Simulation summary

hafnium carbide [Fm-3m, No. 225], substitutional ruthenium on the carbon site / optB86b-vdW on r²SCAN geometries (remark: not checked against measurements) / solution energy of Ru relative to bulk Ru and diamond 6.85 eV
an extra Hf atom in amorphous Si3N4, charge +3, Fermi level at mid-gap, mean over cells' lowest sites / DD-PBE0 on r²SCAN geometries (remark: not checked against measurements; a learned potential made the glass; the guest binds to a flaw of the glass in some cells; charge or spin leaves the guest in some cells) / formation energy with μ_Hf set to the energy of an isolated Hf atom -4.82 eV
RuTi [Pm-3m, No. 221], fluorine interstitial defect, lowest-energy site, F coordinated by 2 Ru and 4 Ti, relative to gas-phase F2 / r²SCAN (remark: not checked against measurements) / E_sol (no ZPE) 0.62 eV / zero-point-corrected energy of solution ΔE_sol 0.64 eV
IrAl [Pm-3m, No. 221], substitutional ruthenium on the iridium site / r²SCAN (remark: not checked against measurements; the ideal crystal is unstable in this method) / solution energy of Ru relative to bulk Ru and bulk Ir -0.31 eV
niobium carbide [Fm-3m, No. 225], substitutional chromium on the niobium site / r²SCAN (remark: not checked against measurements) / solution energy of Cr relative to bulk Cr and bulk Nb 1.68 eV
iridium monosilicide [Pnma, No. 62], beryllium interstitial defect / optB86b-vdW on r²SCAN geometries (remark: not checked against measurements) / solution energy of Be relative to bulk Be -0.12 eV
an extra Zn atom in amorphous La2Si2O7, charge +2, Fermi level at mid-gap, mean over cells' lowest sites / DD-PBE0 on r²SCAN geometries (remark: not checked against measurements; a learned potential made the glass) / formation energy with μ_Zn set to the energy of an isolated Zn atom -2.25 eV
vanadium aluminum carbide [P6_3/mmc, No. 194], substitutional tungsten on the vanadium site / RPBE on r²SCAN geometries (remark: not checked against measurements) / solution energy of W relative to bulk W and bulk V 0.78 eV
Ru2Al3 [I4/mmm, No. 139], substitutional titanium on the ruthenium site, Δμ_i ≤ 0 and vacancy E_f ≥ 0 as the only bounds on the rich limits, no limits from other compounds / RPBE on r²SCAN geometries (remark: not checked against measurements) / solution energy of Ti under Ru-rich conditions, relative to bulk Ti 0.94 eV / solution energy of Ti under Al-rich conditions, relative to bulk Ti -0.75 eV
titanium diboride [P6/mmm, No. 191], substitutional rhodium on the titanium site, Δμ_i ≤ 0 and vacancy E_f ≥ 0 as the only bounds on the rich limits, no limits from other compounds / PBEsol on r²SCAN geometries (remark: not checked against measurements; may not be converged with the cell's size) / solution energy of Rh under Ti-rich conditions, relative to bulk Rh 4.54 eV / solution energy of Rh under B-rich conditions, relative to bulk Rh 1.16 eV
interstitially incorporated Ni in amorphous ZrO2, q = +3, E_F = E_g/2 above the VBM, average of the lowest-energy sites of all cells / r²SCAN (remark: not checked against measurements; a learned potential made the glass) / solution energy referenced to bulk Ni 1.34 eV / formation energy with μ_Ni set to the energy of an isolated Ni atom -3.25 eV
niobium trialuminide [I4/mmm, No. 139], substitutional platinum on the niobium site / optB86b-vdW on r²SCAN geometries (remark: not checked against measurements) / solution energy of Pt relative to bulk Pt and bulk Nb 0.35 eV
interstitially incorporated V in amorphous Ru72B28, largest interstitial voids as initial sites, relaxed, arithmetic mean over sites / r²SCAN (remark: not checked against measurements; a learned potential made the glass) / solution energy referenced to bulk V -0.64 eV / insertion energy at the transition state of the easiest hop, with respect to bulk V 1.02 eV
TiTaN2 [I4_1/amd, No. 141], one H atom captured by the N monovacancy, H at N vacancy, 3 Ti and 3 Ta neighbours, vacancy formation included, H2 gas and elemental N references / r²SCAN (remark: not checked against measurements; the real crystal is probably full of vacancies, unlike this ideal one) / E_sol (no ZPE) 1.37 eV / zero-point-corrected energy of solution ΔE_sol 1.42 eV
molybdenum phosphide [P-6m2, No. 187], substitutional bismuth on the phosphorus site / optB86b-vdW on r²SCAN geometries (remark: not checked against measurements) / solution energy of Bi relative to bulk Bi and bulk P 4.52 eV